Rh4Zn3As (P4/mmm) by r²SCAN => Drude plasma frequency 4.12 eV, √⟨v_F²⟩ 5.58 ×10⁵ m/s, λ × ρ_0 21.4 ×10⁻¹⁶ Ω m², ω_p,min 3.90 eV, maximum plasma energy ħω_p 4.22 eV, product of bulk resistivity and mean free path (ρ_0λ) along the optimal axis 21.1 ×10⁻¹⁶ Ω m²
Mg₃PdPt₂Ga₃ (P6̄2m) by r²SCAN => n(Ga 4p) per atom summed over filled states 2.5, gallium 4p band centre (filled states only, Fermi level at zero) -3.39 eV